Calculated properties

Crystal; Space group; Method; Theoretical E_gap [eV]
Hf₃P₂N₂; R-3m; r2SCAN; 0.00